DFT results

amorphous oxide with a metal composition of In:Ga:Zn = 1:3:2, Zn atom (with a share of the trapped electrons; neighbours O at 1.96, 2.05 and 2.07 Å; nearest metal In at 2.67 Å; 2.99 Å from the defect) at interstitial H (charge -1; as a hydroxyl; nearest metals Ga at 2.4 Å, Zn at 2.6 Å, In at 2.9 Å, Zn at 3.0 Å and Zn at 3.0 Å) by r²SCAN (remark: a learned potential made the glass; metals trap two of the electrons, and in HSE06 such forms are almost never as stable as charge +1; includes a lasting rearrangement of the glass) -> gain of s electrons in the atom's sphere (relative to the same atom without the defect) 0.05
non-crystalline In-Ga oxide of metal composition In:Ga = 2:1, In atom (with a share of the trapped electrons; neighbours O at 2.05, 2.14, 2.18 and 2.20 Å; nearest metal In at 2.78 Å; 4.86 Å from the defect) at interstitial H (charge -1; as a hydroxyl; nearest metals Ga at 2.4 Å, In at 2.5 Å, Ga at 2.6 Å, In at 2.6 Å and In at 2.7 Å) by r²SCAN (remark: a learned potential made the glass; metals trap two of the electrons, and in HSE06 such forms are almost never as stable as charge +1) -> gain of s electrons in the atom's sphere (relative to the same atom without the defect) 0.08
amorphous oxide with a metal composition of In:Ga:Zn = 2:1:1, In atom (with a share of the trapped electrons; neighbours O at 2.04, 2.15, 2.28 and 2.29 Å; nearest metal In at 2.78 Å; 2.05 Å from the defect) at an O vacancy holding one H (charge -1; as H on metal; the missing O was bonded to 3 In and 1 Zn; nearest metals In at 2.0 Å, In at 2.1 Å, Zn at 2.3 Å, In at 2.5 Å and Zn at 3.3 Å) by r²SCAN (remark: a learned potential made the glass; it may ionize in a larger cell; metals trap two of the electrons, and in HSE06 such forms are almost never as stable as charge +1; includes a lasting rearrangement of the glass) -> gain of s electrons in the atom's sphere (relative to the same atom without the defect) 0.13
amorphous form of In2O3, In atom (with a share of the trapped electrons; neighbours O at 2.10, 2.11, 2.21 and 2.32 Å; nearest metal In at 2.96 Å; 1.51 Å from the defect) at an O vacancy (charge 0; the missing O was bonded to 3 In; nearest metals In at 1.5 Å, In at 2.0 Å, In at 2.3 Å, In at 3.4 Å and In at 3.6 Å) by r²SCAN (remark: a learned potential made the glass; it may ionize in a larger cell) -> gain of s electrons in the atom's sphere (relative to the same atom without the defect) 0.12